Computed values

Task: estimate the r2SCAN+U result for Co2CrOsO6 [R-3].
Answer: maximum magnetic moment on an individual atom 2.49 μB, magnetization 0.68 T and energy change from FM to the most stable non-FM ordering -127 meV per magnetic atom